Formula, Symmetry, Case, Functional, Remark, Result
ZrSiC2, P3m1, P3m1 order with 25% unlike pairs, PET-OMat-S (machine-learned potential), -, relative energy vs. P63mc ordering -92.95 meV/atom
HfWO5, "Pmn21, No. 31", -, PBE, without LO-TO splitting, highest phonon wavenumber at q = 0 (without LO–TO splitting) 951 cm-1
GaAl4As5, "I-4, No. 82", -, PET-OMAD-S+D3(BJ) (machine-learned potential), -, minimum optical phonon frequency ω_min at the Γ point (imaginary modes negative) 92.03 cm-1
2H-WTe2, -, -0.75% uniaxial strain along [1-100], rVV10, without LO-TO splitting, highest phonon wavenumber at q = 0 (without LO–TO splitting) 231 cm-1